DFT results

compound & space group & system & theory & remark & result \\
\hline
Au & Fm-3m & Pt on Au's site at the intrinsic stacking fault on (111), relative to its site in the bulk & r²SCAN (VASP) & not checked against measurements & site energy ΔE in a hexagonal (ABA) stacking environment, 1.2 Å from the central plane of the planar defect 0.059 eV; E_seg (cubic stacking, 3.6 Å from the fault midplane) 0.025 eV; E_seg (cubic stacking, 6.0 Å from the fault midplane) 0.005 eV; E_seg (cubic stacking, 10.7 Å from the fault midplane) 0.000 eV \\
amorphous Si₃N₄ with 4.3 NH₂ and 4.3 NH per 100 Å² of surface & - & reaction [CHO2]* + MoCl5 → Cl* + [CHO2]MoCl4 at a full inhibitor layer of HCOOH (bound by HCOOH + NH2* → CHO2* + NH3; 4.3 per nm²), 1.16 nm² cell, gas at 10 Pa & transition-state theory on HSE06-D3(BJ)//r²SCAN+rVV10 & not checked against measurements; its edge-sharing tetrahedra may be unusually reactive; one patch of a glass that a learned potential made; the slab has a lower form; with estimated vibrations & log10 of the net rate per site in s⁻¹ at 250 °C, for this reaction in the absence of competing ones -11.7; log10 of the net rate per site in s⁻¹ at 400 °C, for this reaction in the absence of competing ones -9.2; log10 of the net rate per site in s⁻¹ at 550 °C, for this reaction in the absence of competing ones -7.6 \\
gaseous W(NtBu) & - & name: (tert-butylimido)tungsten & B2GP-PLYP-D3(BJ)//ωB97X-D3(BJ) & not checked against measurements; spin-contaminated & ionization energy without geometry relaxation 6.65 eV; adiabatic ionization potential 6.61 eV; vertical electron affinity (VEA) 0.42 eV; AEA 0.45 eV; vertical detachment energy of the anion 0.77 eV \\
gas-phase dissociative ionization e⁻ + Mg(OH)(OiPr) → Mg(OiPr) + OH⁺ + 2 e⁻ & - & - & ωB97M-V//ωB97X-D3(BJ) & not checked against measurements & thermochemical threshold at 0 K 17.64 eV \\
splitting of Si(OH)₃-OH at its Si-O bond by HF with water as the solvent & - & 3 further explicit waters, etchant at 1 mol/L, associative path & ωB97M-V/C-PCM//B3LYP-D4 & this method missed its lab check; the change with temperature is unreliable & base-10 logarithm of the per-bond Eyring rate in s⁻¹ at 80 °C and an etchant concentration of 1 mol L⁻¹ 0.8 \\
CoAl(110)/Pca2_1-ZrO₂(001)/CoAl(110) heterostructure under short-circuit boundary conditions & - & 8 cation planes thick, CsCl-type CoAl strained to fit the film, abrupt single-domain model, polarization counted from cubic fluorite & RPBE on r²SCAN+rVV10 geometries & the same calculation in r2SCAN+rVV10 missed its lab check; the electrode is strained by up to 6.5%; sensitive to spin; includes any change in the interface's bonding & electron barrier with polarization pointing away from the electrode minus that with it pointing toward the electrode -0.72 eV \\
pristine (100) surface of TiN & - & reaction [C4H9O3P]H* + Mo(NtBu)2(NMe2)2 → [C4H9O3P]Mo(NtBu)2(NMe2)* + HNMe2 (Mo(NtBu)2(NMe2)2 = bis(tert-butylimido)bis(dimethylamido)molybdenum) at a full inhibitor layer of butylphosphonic acid (bound by BuPO3H2 → PC4H10O3* + ½ H2; 5.6 per nm²), 1.78 nm² cell, gas at 10 Pa & transition-state theory on rev-vdW-DF2//r²SCAN+rVV10 & not checked against measurements; from a constrained structure, not a true saddle; its electronic state is in doubt; the final products' energy is unknown; with estimated vibrations & log10 of the net rate per site in s⁻¹ at 150 °C, for this reaction in the absence of competing ones -114.8; log10 of the net rate per site in s⁻¹ at 250 °C, for this reaction in the absence of competing ones -94.3; log10 of the net rate per site in s⁻¹ at 350 °C, for this reaction in the absence of competing ones -80.3 \\
4H-SiC & P63mc & B on C's site, 4H polytype, charge 0, spin 1/2, on the quasi-cubic site of C, about C1 symmetry, nucleus: Si with 3 C at 1.87 to 1.90 Å and 1 B at 1.99 Å, 1.99 Å from the atom with the most spin & HSE & the isotropic part lacks core polarization & ²⁹Si isotropic hyperfine coupling constant -25.3 MHz; anisotropic HF interaction constant b for ²⁹Si (defined by A∥ = a + 2b) -20.2 MHz \\
a shorted capacitor of polar (Pca21) HfO2 (111) between Mo-ended MoN(0001) electrodes & - & 6 cation planes thick, NiAs-type MoN strained to fit the film, abrupt single-domain model, polarization counted from cubic fluorite, at the interface that the polarization points toward & r²SCAN+rVV10 & not checked against measurements; the electrode is strained by up to 5.9% & distance between the film's outermost cation plane and the first electrode plane 2.76 Å; vertical buckling in the electrode's terminating layer at the interface 0.20 Å; net charge of the nearer electrode half by Bader partitioning, normalised to interface area 0.71 e/nm²; mean Bader charge q_Bader of the film's outermost O -1.31 e; maximum height of the film's O atoms above its outermost cation plane 1.11 Å \\
gas-phase dissociation InMe3(NCMe) → InMe3 + MeCN & - & NCMe: acetonitrile & ωB97M-V//ωB97X-D3(BJ) & not checked against measurements & bond dissociation energy at 0 K 0.45 eV \\
amorphous gallium zinc oxide with an atomic Ga:Zn ratio of 1:1 & - & O atom (bonded to 1 Ga and 3 Zn; 2.62 Å from the defect) at interstitial H (charge +1; as a hydroxyl; nearest metals Ga at 2.2 Å, Zn at 2.4 Å, Zn at 2.5 Å, Zn at 2.6 Å and Ga at 2.7 Å) & HSE06 on r²SCAN geometries & such values missed their lab check; a learned potential made the glass; the sign means little, as η is near 1 & nuclear quadrupole coupling constant C_Q of ¹⁷O -3.90 MHz \\
InAl7N8 & Cm & W on Al's site, an ordered alloy, on the 4b site with 4 N neighbours at a mean 1.90 Å & DD-RSH-CAM & - & full width at half maximum of the emission band at room temperature for electron capture at charge +2 0.65 eV \\
ZrO2 & P42/nmc & interstitial C, with the pure elements as reservoirs & r²SCAN with HSE06 band edges & a lower state may be missing; not checked against measurements & energy of defect formation with the Fermi level at the gap centre 3.04 eV; favored charge state for the Fermi level at the gap center 4 e \\
Si adatom on the Ca-terminated (010) surface of CrB-type CaSi & - & ideal cut, lowest-energy termination & r²SCAN & not checked against measurements; uses lower magnetic states in which it wasn't relaxed & ν0 across [001] from the Vineyard formula 1.9 THz; unstable-mode frequency at the saddle point, across [001] (magnitude) 1.7 THz \\
two-atom system of uncharged P and I in free space & - & lowest electronic state found, positive if the I end is positive & scalar-relativistic r²SCAN & - & dipole moment at a separation of 0.25 Å 4.52 D; dipole moment at a separation of 0.3 Å 1.84 D; dipole moment at a separation of 0.35 Å -2.06 D; dipole moment at a separation of 0.4 Å -1.32 D; dipole moment at a separation of 0.45 Å -2.42 D; dipole moment at a separation of 0.5 Å -2.77 D \\
ligand-exchange reaction RuOF₄ + SiH₃N(CH₃)₂ → RuO(N(CH₃)₂)F₃ + SiH₃F in the gas phase & - & - & ωB97X-D3(BJ) & - & bond length r(Ru–F) (reactant 1, reacting bond) 1.83 Å; Mayer bond index for the Ru-F bond that reacts in the first reactant 0.83; atomic charge of Ru in the first reactant from Hirshfeld population analysis 1.00 e; r(Si-N) for the reacting bond of reactant 2 1.72 Å; Si–N Mayer bond order in the second reactant (reacting bond) 1.11; Hirshfeld partial charge on the Si atom of the second reactant 0.34 e \\